Simulation summary

According to HSE06 hybrid DFT, the (111) surface of RhPt3 (Pm-3m) (9.0 Å film) (remark: doubtful) has a DOS within ~0.2 eV of EF of 1.213 states/eV per atom. At the DFT (PBEsol) level, the (001) surface of La5Pt2 (C2/c) (10.8 Å film) shows a DOS within ~0.2 eV of EF of 1.286 states/eV per atom. According to DFT (PBEsol), the Pt7Ni2(11-20) surface (P-31m, No. 162) (7.1 Å film) has a DOS within ~0.2 eV of EF of 1.769 states/eV per atom, a spin polarization ratio near the Fermi energy of -31.23 % and a largest on-site spin moment of 0.864 Bohr magnetons. At the HSE12s level, the Ba8AuIn2(001) surface (C2/m, No. 12) (7.6 Å film) shows a DOS within ~0.2 eV of EF of 1.020 states/eV per atom. At the r²SCAN+SOC level, the Mg4Pt3(0001) surface (R-3m, No. 166) (21.2 Å film) (remark: doubtful) shows a DOS within ~0.2 eV of EF of 0.335 states/eV per atom. According to r2SCAN meta-GGA, the (0001) surface of NbMo6 (R-3m) (19.1 Å film) has a DOS within ~0.2 eV of EF of 0.648 states/eV per atom. At the HSE06 hybrid DFT level, the (101) surface of Nb2Co2In (P4/mbm) (8.4 Å film) shows a DOS within ~0.2 eV of EF of 0.393 states/eV per atom. At the r²SCAN+D4 level, Sr4In2Ga (R-3m, No. 166) shows a DOS within ~0.2 eV of EF of 0.872 states/eV per atom. According to DFT (PBEsol), the BaAu3Si(11-20) surface (R3m, No. 160) (6.8 Å film) (remark: doubtful: the cells may differ in a second way, such as a distortion that only some of them made, so their differences needn't come from the stated change) has a DOS within ~0.2 eV of EF of 0.669 states/eV per atom. According to HSE06 hybrid DFT, the SrCa2Au3(101) surface (P4/mmm, No. 123) (3.4 Å film) has a DOS within ~0.2 eV of EF of 0.546 states/eV per atom. At the OFR2 level, Mg4NiCu2 (R-3m, No. 166) shows a DOS within ~0.2 eV of EF of 0.409 states/eV per atom. According to HSE06 hybrid DFT, the TaRu3Al2(110) surface (P4/mmm, No. 123) (6.5 Å film) (remark: doubtful) has a DOS within ~0.2 eV of EF of 0.579 states/eV per atom.